formula, symmetry, method, average volume per atom [Å3/atom]
Li₂FeO₃, Cmc2₁, PBEsol, 10.6